With MACE-MPA-0 (machine-learned potential), we obtain for Al2Ni7Si2 in P-6m2, No. 187 a G_Hill of 62.63 GPa, a Hill-averaged Young's modulus of 166.8 GPa, a C11 of 277.8 GPa, a C12 of 179.5 GPa, a C13 of 75.94 GPa and a C33 of 279.9 GPa.

With MACE-MPA-0 (machine-learned potential), we obtain for Nb2TaCN2 in P-6m2, No. 187 a G_Hill of 115.7 GPa, a Hill-averaged Young's modulus of 310.5 GPa, a C11 of 531.8 GPa, a C12 of 251.2 GPa, a C13 of 204.2 GPa and a C33 of 559.8 GPa.

Calculations on AlInPSb in P-4m2, No. 115 with MACE-MPA-0 (machine-learned potential) yield a G_Hill of 25.68 GPa, a Hill-averaged Young's modulus of 67.12 GPa, a C11 of 96.47 GPa, a C12 of 28.90 GPa, a C13 of 46.74 GPa and a C33 of 84.39 GPa.

Calculations on CuAu-ordered Ga2PAs in P-4m2 with GFN1-xTB (tight binding) yield a G_Hill of 33.55 GPa, a Hill-averaged Young's modulus of 85.43 GPa, a C11 of 114.1 GPa, a C12 of 29.06 GPa, a C13 of 46.04 GPa and a C33 of 94.50 GPa.

With PBEsol+D3(BJ), we obtain for cubic SnCsBr3 in Pm-3m, No. 221 (remark: doubtful: differences from other cells or methods may come from unequal k-meshes, smearings or other settings) a G_Hill of 9.60 GPa, a Hill-averaged Young's modulus of 25.30 GPa, a C11 of 56.27 GPa, a C12 of 6.53 GPa and a C44 of 4.43 GPa.

With PET-OMAD-S (machine-learned potential), we obtain for BAl3P2As2 in P3m1, No. 156 a G_Hill of 43.95 GPa, a Hill-averaged Young's modulus of 112.4 GPa, a C11 of 140.2 GPa, a C12 of 56.08 GPa, a C13 of 45.29 GPa and a C33 of 191.2 GPa.

With PET-OMat-S (machine-learned potential), we obtain for TiN in P-6m2, No. 187 a G_Hill of 172.8 GPa, a Hill-averaged Young's modulus of 424.3 GPa and a total energy with respect to the NaCl-type structure of 314.8 meV atom⁻¹. Experimentally, TiN (Fm-3m) has a shear modulus of 210 GPa (polycrystal, 298 K) and a Young's modulus of 440 GPa.

Calculations on LuIn2Ge in P4/mmm with PET-MAD-S 1.6 (machine-learned potential) yield a G_Hill of 29.16 GPa, a Hill-averaged Young's modulus of 76.57 GPa, a C11 of 120.3 GPa, a C12 of 52.82 GPa, a C13 of 47.19 GPa and a C33 of 87.48 GPa.

With PW91, we obtain for cubic GeSe a G_Hill of 44.44 GPa, a Hill-averaged Young's modulus of 106.6 GPa, a C11 of 160.1 GPa, a C12 of 8.67 GPa, a C44 of 30.63 GPa and a Poisson's ratio (Hill) of 0.200.

Calculations on KScAu2Al2 in Cm with PET-OMat-S (machine-learned potential) yield a G_Hill of 17.72 GPa and a Hill-averaged Young's modulus of 47.00 GPa.

With PET-MAD-S 1.6 (machine-learned potential), we obtain for In2GaAs3 in I-4m2 a G_Hill of 30.05 GPa, a Hill-averaged Young's modulus of 76.77 GPa, a C11 of 101.9 GPa, a C12 of 24.36 GPa, a C13 of 44.46 GPa and a C33 of 86.42 GPa.

With PW91, we obtain for SnGe in F-43m a G_Hill of 28.65 GPa, a Hill-averaged Young's modulus of 70.59 GPa, a C11 of 71.68 GPa, a C12 of 29.95 GPa and a C44 of 35.44 GPa.

With vdW-DF, we obtain for TaAgO3 in R-3c, No. 167 a G_Hill of 62.46 GPa, a Hill-averaged Young's modulus of 166.4 GPa, a Poisson's ratio (Hill) of 0.332, a longitudinal wave velocity of the polycrystalline aggregate of 5.334 km s⁻¹, a transverse acoustic velocity vT in polycrystalline form of 2.674 km s⁻¹ and a Debye temperature from elastic wave velocities of 381.7 K.

With PET-OMat-S (machine-learned potential), we obtain for V2ScAgO6 in P4/mmm, No. 123 a G_Hill of 63.74 GPa, a Hill-averaged Young's modulus of 171.1 GPa, a C11 of 261.6 GPa, a C12 of 121.5 GPa, a C13 of 125.0 GPa and a C33 of 379.0 GPa.

Calculations on BiAgF4 in Cmmm, No. 65 with SevenNet-l3i5 (machine-learned potential) yield a G_Hill of 8.79 GPa and a Hill-averaged Young's modulus of 24.11 GPa.

With GFN1-xTB (tight binding), we obtain for Sn in I4/mmm a G_Hill of 11.75 GPa, a Hill-averaged Young's modulus of 32.81 GPa, a C11 of 62.12 GPa, a C12 of 43.05 GPa, a C13 of 45.88 GPa and a C33 of 88.39 GPa. As measured, Sn (I41/amd) has a shear modulus of 18 GPa (cast). As measured, Sn (tetragonal, I41/amd) has a Young's modulus of 49.9 GPa.